According to optB88-vdW, the (001) surface of Y3Zn2Si4 (No. 12) (slab thickness = 15.7 Å) has a workfunction of 4.57 eV.

At the HSE06+D3(BJ) level, a neutral S vacancy (site 1 of 4) in InGa3S4 (R3m) (32-atom cell) shows a theoretical max. energy gap near E_F of 0.921 eV and a theoretical E_gap (HOMO-LUMO) of 0.921 eV.

At the r²SCAN+D3(BJ) level, a neutral Rh vacancy in a sheet of BiRhBr6 (32-atom cell) shows an electron affinity χ of 6.76 eV.

At the PET-OMAD-S (machine-learned potential) level, TiPt (No. 62) shows a ΔH_f of -0.95 eV/atom.

At the SG4 level, the (110) surface of WPd5Cu4 (P4/mmm) (7.9 Å film) (remark: doubtful: it includes the strain energy of another functional's geometry) shows a surface energy γ of 2.08 J m-2.

According to PET-OMAD-S (machine-learned potential), the (11-20) surface of SrCa2Zn2Ga2 (No. 166) (slab thickness = 4.5 Å) has a surface energy γ of 0.64 J m-2.

At the HSE06 level, a neutral potassium-on-strontium antisite defect (K_{Sr}) (site 2 of 2) in KSr2InBr6 (No. 146) (30-atom host supercell) shows a theoretical max. energy gap near E_F of 2.771 eV, a theoretical E_gap (HOMO-LUMO) of 0.836 eV, a net spin magnetic moment per cell of 1 Bohr magnetons and a maximum local spin moment of 0.378 Bohr magnetons.

According to r²SCAN+SOC, the (110) surface of cubic elpasolite Cs2KInCl6 (slab thickness = 15.4 Å) (remark: doubtful: it includes the strain energy of another functional's geometry) has a surface energy γ of 0.18 J m-2.